r²SCAN run on tetragonal Hf2MnPt9 (No. 123) finished: states at the Fermi level = 0.53 per eV per atom
r²SCAN run on orthorhombic YNi3Rh2 (No. 65) finished: states at the Fermi level = 0.96 per eV per atom
r²SCAN run on ZrMn2GeC (Cmcm) finished: states at the Fermi level = 0.41 per eV per atom
r²SCAN run on tetragonal CaMgRhGe2 (No. 119) finished: states at the Fermi level = 0.59 per eV per atom
r²SCAN run on orthorhombic Bi2HgNpO8 (No. 65) finished: states at the Fermi level = 0.14 per eV per atom
r²SCAN run on monoclinic Ti45Se16 (No. 12) finished: states at the Fermi level = 0.71 per eV per atom
r²SCAN run on TiNiCu (Pnma) finished: states at the Fermi level = 0.40 per eV per atom
r²SCAN run on tetragonal Mo2AlSi3 (No. 99) finished: states at the Fermi level = 0.43 per eV per atom
r²SCAN run on Ba6IrGa (Pm) finished: states at the Fermi level = 0.75 per eV per atom
r²SCAN run on orthorhombic TiPt (No. 62) finished: states at the Fermi level = 0.56 per eV per atom
r²SCAN run on rhombohedral Ti2Pt3Cu3 (No. 155) finished: states at the Fermi level = 0.37 per eV per atom
r²SCAN run on tetragonal Hf3Ru2 (No. 123) finished: states at the Fermi level = 0.47 per eV per atom
r²SCAN run on tetragonal GdPt2Si2 (No. 129) finished: states at the Fermi level = 0.44 per eV per atom
r²SCAN run on Mg3TaRh4 (Pmmm) finished: states at the Fermi level = 0.34 per eV per atom
r²SCAN run on orthorhombic HfRu2Al10 (No. 63) finished: states at the Fermi level = 0.19 per eV per atom
r²SCAN run on tetragonal Cr2CoIr9 (No. 123) finished: states at the Fermi level = 0.87 per eV per atom
r²SCAN run on Sc4RhPd3 (P4/mmm) finished: states at the Fermi level = 0.58 per eV per atom
r²SCAN run on tetragonal SrRhAs (No. 109) finished: states at the Fermi level = 0.56 per eV per atom
r²SCAN run on Y5Ge3C (P63/mcm) finished: states at the Fermi level = 0.70 per eV per atom
r²SCAN run on tetragonal Ti4NbSiSb2 (No. 140) finished: states at the Fermi level = 0.77 per eV per atom
r²SCAN run on tetragonal Sc4RhIn3 (No. 123) finished: states at the Fermi level = 0.55 per eV per atom
r²SCAN+rVV10 run on Ba2Pd2As (C2/m) finished: states at the Fermi level = 0.44 per eV per atom
r²SCAN run on tetragonal La2Au3SnGe4 (No. 115) finished: states at the Fermi level = 0.38 per eV per atom
r²SCAN run on Pd5AuGa6 (Cmmm) finished: states at the Fermi level = 0.29 per eV per atom
r²SCAN run on orthorhombic La3Co2Ga9 (No. 71) finished: states at the Fermi level = 0.26 per eV per atom
r²SCAN run on ScAu2Zn3 (P6/mmm) finished: states at the Fermi level = 0.31 per eV per atom
r²SCAN run on orthorhombic YPdGa (No. 62) finished: states at the Fermi level = 0.56 per eV per atom
r²SCAN run on BaAuSn2 (Cmcm) finished: states at the Fermi level = 0.35 per eV per atom
r²SCAN run on tetragonal FePd2Pt (No. 123) finished: states at the Fermi level = 0.62 per eV per atom
r²SCAN run on tetragonal Sc2Rh5B2P (No. 127) finished: states at the Fermi level = 0.26 per eV per atom
r²SCAN run on triclinic Zr3InN (No. 2) finished: states at the Fermi level = 0.47 per eV per atom
r²SCAN run on orthorhombic PrCr2B6 (No. 71) finished: states at the Fermi level = 0.33 per eV per atom